- Ga2AlAs3 (Imm2, no. 44), neutral Al_Ga defect, 30-atom supercell, referenced to the pure elements: LDA (remark: doubtful: it includes the strain energy of another functional's geometry) ΔEf -0.30 eV
- IrCo3Si4 (R3, no. 146), neutral Si_Co defect, 32-atom supercell, referenced to the pure elements: rSCAN (remark: doubtful: it includes the strain energy of another functional's geometry) ΔEf 3.76 eV
- TiMoS2Se2 (P3m1), neutral Se-on-Mo antisite, 24-atom cell, from the pure elements: rVV10 ΔEf 4.79 eV
- Sc2InN3 (Immm, no. 71), neutral V_Sc defect, 30-atom supercell, referenced to the pure elements: PET-OMat-S (machine-learned potential) ΔEf 8.67 eV
- MoWS4, neutral V_W defect in a sheet, 36-atom supercell, referenced to the pure elements: SevenNet-0 (machine-learned potential) ΔEf 4.52 eV
- β-MgCl2 (P-3m1), neutral Cl vacancy, under +1% of biaxial strain in the (0001) plane, 72-atom cell, Mg-rich: rVV10 ΔEf 1.56 eV
- RuCuAl4 (I422, no. 97), neutral Ru_Cu defect, 24-atom supercell, referenced to the pure elements: vdW-DF-cx (remark: doubtful: it includes the strain energy of another functional's geometry) ΔEf 0.01 eV
- LiAgSe (P21, no. 4), neutral Ag_Li defect (4-fold site), 24-atom supercell, referenced to the pure elements: PBEsol ΔEf 1.84 eV
- SnGeSi6O16 (C2), neutral O vacancy (site 4 of 8), 24-atom cell, from the pure elements: PBEsol ΔEf 3.42 eV
- PbGe7 (P3m1, no. 156), neutral V_Ge defect (site 3 of 7), Pb-rich environment, 32 atoms per supercell: LAK (remark: doubtful: it includes the strain energy of another functional's geometry) ΔEf -0.36 eV
- ScGaN2 (P3m1, no. 156), neutral V_Sc defect, 36-atom supercell, referenced to the pure elements: r2SCAN ΔEf 10.06 eV
- WMo2Si6 (C222, no. 21), neutral Si_W defect, 36-atom supercell, referenced to the pure elements: rSCAN (remark: doubtful: it includes the strain energy of another functional's geometry) ΔEf 5.07 eV